Computed values

## pyrite-type CdSe2
r²SCAN+rVV10 results
lattice thermal conductivity along the most conductive direction at 300 K (BTE, r2SCAN): 1.71 W/m·K

## Zn2Si2SbAs3 [C2]
r2SCAN results
lattice thermal conductivity along the most conductive direction at 300 K (BTE, r2SCAN): 17.44 W/m·K

## monoclinic NbAlO4 [No. 12]
r2SCAN results
lattice thermal conductivity along the most conductive direction at 300 K (BTE, r2SCAN): 21.16 W/m·K

## tetragonal Al2S3 [No. 141]
r2SCAN results
lattice thermal conductivity along the most conductive direction at 300 K (BTE, r2SCAN): 6.16 W/m·K

## BeZnSi2As4 [I-4]
r2SCAN results
lattice thermal conductivity along the most conductive direction at 300 K (BTE, r2SCAN): 40.39 W/m·K

## orthorhombic CuLaSrS3 [No. 62]
r2SCAN results
lattice thermal conductivity along the most conductive direction at 300 K (BTE, r2SCAN): 2.78 W/m·K

## tetragonal CdAg2GeTe4 [No. 82]
r²SCAN+rVV10 results
lattice thermal conductivity along the most conductive direction at 300 K (BTE, r2SCAN): 0.85 W/m·K

## tetragonal ordered MgSe0.5S0.5 [No. 115]
r²SCAN+rVV10 results
lattice thermal conductivity along the most conductive direction at 300 K (BTE, r2SCAN): 21.15 W/m·K

## hexagonal W5N6 [No. 193], temperature: 300, grain: 20
r2SCAN results
remark: without scattering by electrons; metallic, and in good metals electrons carry most of the heat; the lattice part leaves out scattering by electrons, so may be too high
lattice thermal conductivity along the most conductive direction at 300 K (BTE, r2SCAN): 17.39 W/m·K
mean κ_lat at 300 K with no phonon–isotope scattering (r2SCAN phonon BTE): 14.49 W/m·K
lattice contribution to the thermal conductivity along a at 300 K (Boltzmann transport, r2SCAN functional): 17.39 W/m·K
component of the lattice thermal conductivity tensor along b at 300 K (DFT-r2SCAN, BTE): 17.39 W/m·K
κL,c(300 K) from DFT (r2SCAN) + phonon BTE: 7.35 W/m·K

## cubic ordered ZnSe0.25S0.75 [No. 215]
r2SCAN results
lattice thermal conductivity along the most conductive direction at 300 K (BTE, r2SCAN): 21.11 W/m·K
lattice thermal conductivity enhancement on isotopic purification at 300 K (r2SCAN): 6.1 %

## monoclinic HgAgS [No. 12]
r2SCAN results
lattice thermal conductivity along the most conductive direction at 300 K (BTE, r2SCAN): 1.24 W/m·K

## SrMg3SiN4 [I41/a]
r2SCAN results
lattice thermal conductivity along the most conductive direction at 300 K (BTE, r2SCAN): 3.64 W/m·K

## orthorhombic InLiTeS [No. 24]
r²SCAN+rVV10 results
lattice thermal conductivity along the most conductive direction at 300 K (BTE, r2SCAN): 5.18 W/m·K

## cubic ordered Cd0.25Zn0.75Se [No. 215]
r2SCAN results
lattice thermal conductivity along the most conductive direction at 300 K (BTE, r2SCAN): 8.30 W/m·K
lattice thermal conductivity enhancement on isotopic purification at 300 K (r2SCAN): 2.68 %

## tetragonal HfBaN2 [No. 129]
r2SCAN results
lattice thermal conductivity along the most conductive direction at 300 K (BTE, r2SCAN): 7.57 W/m·K

## monoclinic Na2TeO3 [No. 14]
r2SCAN results
lattice thermal conductivity along the most conductive direction at 300 K (BTE, r2SCAN): 1.96 W/m·K

## antifluorite Mg2Ge [No. 225]
r2SCAN results
lattice thermal conductivity along the most conductive direction at 300 K (BTE, r2SCAN): 10.11 W/m·K

## orthorhombic ordered Mg0.25Cd0.75S [No. 31], temperature: 300
r2SCAN results
lattice thermal conductivity along the most conductive direction at 300 K (BTE, r2SCAN): 7.35 W/m·K
mean κ_lat at 300 K with no phonon–isotope scattering (r2SCAN phonon BTE): 7.17 W/m·K
τ_4ph⁻¹/τ_tot⁻¹ for heat-carrying modes (r2SCAN-BTE, T = 300 K): 21.0 %
phonon mean free path at which the normalized cumulative κL reaches 0.5 (BTE with r2SCAN, T = 300 K): 160.1 nm
lattice contribution to the thermal conductivity along a at 300 K (Boltzmann transport, r2SCAN functional): 6.85 W/m·K
component of the lattice thermal conductivity tensor along b at 300 K (DFT-r2SCAN, BTE): 6.68 W/m·K

## rhombohedral ordered Mg0.8Zn0.2Se [No. 160]
r2SCAN results
lattice thermal conductivity along the most conductive direction at 300 K (BTE, r2SCAN): 15.36 W/m·K
lattice thermal conductivity enhancement on isotopic purification at 300 K (r2SCAN): 6.9 %

## orthorhombic AlCuSeS [No. 24]
r2SCAN results
lattice thermal conductivity along the most conductive direction at 300 K (BTE, r2SCAN): 5.26 W/m·K

## cubic Ti3SiO8 [No. 215]
r2SCAN results
lattice thermal conductivity along the most conductive direction at 300 K (BTE, r2SCAN): 3.69 W/m·K

## trigonal Ta2MgBa3O9 [No. 164]
r2SCAN results
lattice thermal conductivity along the most conductive direction at 300 K (BTE, r2SCAN): 6.40 W/m·K

## AlSb [F-43m]
r2SCAN results
lattice thermal conductivity along the most conductive direction at 300 K (BTE, r2SCAN): 61.38 W/m·K

## monoclinic ScBi3S6 [No. 11], temperature: 300
r²SCAN+rVV10 results
lattice thermal conductivity along the most conductive direction at 300 K (BTE, r2SCAN): 1.94 W/m·K
mean κ_lat at 300 K with no phonon–isotope scattering (r2SCAN phonon BTE): 1.22 W/m·K
τ_4ph⁻¹/τ_tot⁻¹ for heat-carrying modes (r2SCAN-BTE, T = 300 K): 11.0 %
phonon mean free path at which the normalized cumulative κL reaches 0.5 (BTE with r2SCAN, T = 300 K): 8.2 nm
lattice contribution to the thermal conductivity along a at 300 K (Boltzmann transport, r2SCAN functional): 0.62 W/m·K
component of the lattice thermal conductivity tensor along b at 300 K (DFT-r2SCAN, BTE): 1.94 W/m·K